ScCoB2 in Pnma; DFT-r2SCAN; Bader volume averaged over Sc sites: 9.6 Å³; Bader volume averaged over Co sites: 12.0 Å³; Bader volume averaged over B sites: 9.2 Å³
ZnMnTe2 in R3m; DFT-r2SCAN; avg. spin mag. moment per Mn (own + induced): 4.87 Bohr magnetons
Ta2Pd9Zn in P4/mmm; DFT-r2SCAN; occupation n_5d per Ta atom: 3.7; DOS-weighted average of E − EF over occupied Ta 5d states: -4.08 eV; occupation n_4d per Pd atom: 9.3; DOS-weighted average of E − EF over occupied Pd 4d states: -3.87 eV; occupation n_3d per Zn atom: 10; DOS-weighted average of E − EF over occupied Zn 3d states: -7.49 eV
Zr6PtSn in Pm-3; DFT-r2SCAN; electronic density of states N(EF) with SO coupling: 1.10 per eV per atom